Computed values

With rVV10, we obtain for a 2D form of SnPtO4 (space group No. 12) (2 layers) (remark: doubtful) an electron effective mass of 1.72 m_e. Calculations on rutile-type IrO2(101) (12.9 Å film) with DFT (PBEsol) yield a density of states within about 0.2 eV of the Fermi level of 0.538 states/eV per atom. With TM, we obtain for the neutral Al(Y) defect in YCuZnAl2 (space group No. 107) (25-atom cell) (remark: doubtful: the average over energy may be far from the value at the Fermi level itself, and can even change the other way) a density of states within about 0.4 eV of the Fermi level of 0.370 states/eV per atom. With MACE-MPA-0 (machine-learned potential), we obtain for MnRe3Au4Ga8 (space group No. 42) a formation energy of -0.01 eV/atom. With HSE06 hybrid DFT, we obtain for the neutral V(In) defect (site 2 of 5) in ordered In0.875Ga0.125P0.75Sb0.25 (space group No. 8) (32-atom cell, from the pure elements) (remark: doubtful: it includes the strain energy of another functional's geometry) a formation energy of 3.27 eV. With r2SCAN meta-GGA, we obtain for ordered GaAs0.8Sb0.2(100) (space group No. 119) (4.1 Å film) a surface energy of 0.53 J/m2. Calculations on Ag3Te(0001) (space group No. 194) (9.5 Å film) with DFT-LDA yield a density of states within about 0.2 eV of the Fermi level of 0.245 states/eV per atom. With optB88-vdW, we obtain for NbPt2 (space group Immm) a density of states within about 0.4 eV of the Fermi level of 0.570 states/eV per atom. With PET-MAD-S 1.6 (machine-learned potential), we obtain for Ca2PF(010) (space group No. 59) (10.6 Å film) a surface energy of 0.86 J/m2. With HSE06 hybrid DFT, we obtain for a neutral Sb interstitial in LiMnSb (space group P4/nmm) (24-atom cell) a calculated gap between filled and empty levels of 0.000 eV and a largest spin moment on one atom of 4.335 μB. Calculations on the Cd(Ti) defect in AlB2-type TiB2 (1 in 8) with r2SCAN meta-GGA yield a lattice constant a of 3.037 Å, a lattice constant c of 3.319 Å, a mean distance from the doped site to its 12 nearest neighbours of 2.477 Å and a change in volume per atom of 3.799 %. With DFT (PBEsol), we obtain for Zn3Al2Sn3N8 (space group No. 6) a density of states within about 0.4 eV of the Fermi level of 0.119 states/eV per atom.